Calculated properties

Calculations on Zr(NH2)2F2 (C2/m) with r2SCAN+rVV10 yield a nearest neighbours (N–H) of 1.02 Å, a nearest neighbours (H–F) of 1.95 Å and a nearest neighbours (Zr–F) of 1.98 Å.
With r²SCAN, we obtain for Sr4PdAg3 (Pmm2) a nearest neighbours (Ag–Ag) of 2.86 Å, a nearest neighbours (Pd–Ag) of 2.86 Å, a nearest neighbours (Sr–Pd) of 3.21 Å and a nearest neighbours (Sr–Ag) of 3.24 Å.
Calculations on Ti4GaAl (C2/m) with r²SCAN yield a nearest neighbours (Ti–Ga) of 2.78 Å and a nearest neighbours (Ti–Al) of 2.79 Å.
Calculations on La2RhIrSn4 (Amm2) with r²SCAN yield a nearest neighbours (Rh–Sn) of 2.55 Å, a nearest neighbours (Ir–Sn) of 2.56 Å and a nearest neighbours (La–Sn) of 3.44 Å.
With r2SCAN+U+rVV10, we obtain for CsRb2Mn3Cl9 (R-3m) a nearest neighbours (Mn–Cl) of 2.50 Å, a nearest neighbours (Cs–Cl) of 3.56 Å and a nearest neighbours (Rb–Cl) of 3.57 Å.
Calculations on BaAuGe3 (I4mm) with r²SCAN yield a nearest neighbours (Au–Ge) of 2.63 Å and a nearest neighbours (Ba–Ge) of 3.45 Å.
With r²SCAN, we obtain for Ta11Nb4B20 (Immm) a nearest neighbours (B–B) of 1.79 Å, a nearest neighbours (Ta–B) of 2.36 Å and a nearest neighbours (Nb–B) of 2.45 Å.
With r²SCAN, we obtain for Ru4InSn6 (I-42m) a nearest neighbours (Ru–Sn) of 2.59 Å and a nearest neighbours (Ru–In) of 3.16 Å.
With r²SCAN, we obtain for MgTiZnIn (Pmmm) a nearest neighbours (Mg–Zn) of 2.92 Å and a nearest neighbours (Ti–In) of 2.92 Å.
Calculations on LaAl2Ge2 (P-3m1) with r²SCAN yield a nearest neighbours (Al–Ge) of 2.56 Å and a nearest neighbours (La–Ge) of 3.14 Å.
With r²SCAN, we obtain for EuMg2Al2N4 (Cm) a nearest neighbours (Al–N) of 1.88 Å, a nearest neighbours (Mg–N) of 2.02 Å and a nearest neighbours (Eu–N) of 2.62 Å.
Calculations on Pb2YUS6 (R3) with r2SCAN+rVV10 yield a nearest neighbours (U–S) of 2.61 Å, a nearest neighbours (Y–S) of 2.69 Å and a nearest neighbours (Pb–S) of 2.94 Å.
Calculations on BaSr2Ag (Cmcm) with r²SCAN yield a nearest neighbours (Sr–Ag) of 3.35 Å and a nearest neighbours (Ba–Ag) of 3.40 Å.
Calculations on K2Zn2AsP (P-6m2) with r2SCAN+rVV10 yield a nearest neighbours (Zn–As) of 2.38 Å, a nearest neighbours (Zn–P) of 2.38 Å and a nearest neighbours (K–Zn) of 3.44 Å.
Calculations on CaYIn6 (P4/mmm) with r²SCAN yield a nearest neighbours (Ca–In) of 3.28 Å, a nearest neighbours (In–In) of 3.28 Å and a nearest neighbours (Y–In) of 3.28 Å.
Calculations on Ca8InAl2 (Immm) with r²SCAN yield a nearest neighbours (Ca–Al) of 3.29 Å, a nearest neighbours (Ca–In) of 3.34 Å and a nearest neighbours (Ca–Ca) of 3.43 Å.
With r²SCAN, we obtain for ZrFeRhAl (F-43m) a nearest neighbours (Fe–Al) of 2.68 Å and a nearest neighbours (Zr–Rh) of 2.68 Å.
Calculations on CoCrF6 (P-1) with r2SCAN+U yield a nearest neighbours (Cr–F) of 1.90 Å and a nearest neighbours (Co–F) of 1.91 Å.
With r2SCAN+U, we obtain for LiFe(SO4)2 (P2_1) a nearest neighbours (S–O) of 1.43 Å, a nearest neighbours (Li–O) of 1.86 Å and a nearest neighbours (Fe–O) of 1.99 Å.
Calculations on Na2H2Te (C2/c) with r²SCAN yield a nearest neighbours (H–H) of 0.75 Å, a nearest neighbours (Na–H) of 2.98 Å and a nearest neighbours (Na–Te) of 3.18 Å.
With r²SCAN, we obtain for Y5PdAu4 (P4/mmm) a nearest neighbours (Y–Pd) of 3.05 Å and a nearest neighbours (Y–Au) of 3.09 Å.
With r2SCAN+rVV10, we obtain for Fr2NaYbI6 (Fm-3m) a nearest neighbours (Yb–I) of 2.98 Å, a nearest neighbours (Na–I) of 3.06 Å and a nearest neighbours (Fr–I) of 4.27 Å.
Calculations on Sr5Ge5Si2 (C2/m) with r²SCAN yield a nearest neighbours (Ge–Si) of 2.40 Å, a nearest neighbours (Ge–Ge) of 2.91 Å, a nearest neighbours (Sr–Si) of 3.24 Å and a nearest neighbours (Sr–Ge) of 3.26 Å.
With r²SCAN, we obtain for Y2CoOs3 (R-3m) a nearest neighbours (Os–Os) of 2.63 Å, a nearest neighbours (Co–Os) of 2.65 Å and a nearest neighbours (Y–Os) of 3.09 Å.